Computed values

CdP2 (space group Pna21), Al substituting for Cd, 1 in 8 by PET-OMAD-S (machine-learned potential) -> ΔE_sub -0.09 eV
NbPtS4 (space group No. 164), Cl on the S site (Cl_S) (next to 3 Nb), 1 out of 16 by HSE06+D3(BJ) -> ΔE_sub -0.63 eV
bixbyite In2O3 (space group Ia-3), Ca substituting for In (site 1 of 2), 1 in 16 by DFT (PBEsol) -> ΔE_sub -0.92 eV
HfNb2WC3 (space group No. 160), Mo on the Nb site (Mo_Nb) (3-fold site), 1 out of 14 by HSE06 hybrid DFT -> ΔE_sub 0.54 eV
LaYGaAl (space group No. 216), Ge on the Al site (Ge_Al), 1 out of 16 by r2SCAN+SOC -> ΔE_sub -0.76 eV
Ca5Ir3O12 (space group P-62m), H substituting for O (5-fold site), 1 in 24 by MACE-MPA-0 (machine-learned potential) -> ΔE_sub 2.25 eV
Li2PbGeCl6 (space group No. 146), Ni on the Li site (Ni_Li) (site 1 of 2), 1 out of 6 by r2SCAN meta-GGA (remark: doubtful: the run may have ended in a false, metastable or unconverged electronic or spin state) -> ΔE_sub 4.03 eV
Mg3Se2Te (space group No. 9), Sb on the Te site (Sb_Te), 1 out of 8 by SevenNet-l3i5 (machine-learned potential) -> ΔE_sub 1.39 eV
CaAl2O4 (space group No. 11), Hf on the Al site (Hf_Al) (site 2 of 2), 1 out of 8 by PET-OMat-S (machine-learned potential) -> ΔE_sub 1.87 eV
Rh3Bi2S2 (space group R-3m), Al substituting for Rh, 1 in 12 by PET-OMat-S (machine-learned potential) -> ΔE_sub 0.31 eV
La5Ag2Sn (space group I4/mcm), K substituting for La (12-fold site), 1 in 20 by DFT (PBEsol) -> ΔE_sub 1.23 eV
rock-salt InSe (space group Fm-3m), Ru substituting for In, 1 in 16 by PET-OMat-S (machine-learned potential) -> ΔE_sub 0.89 eV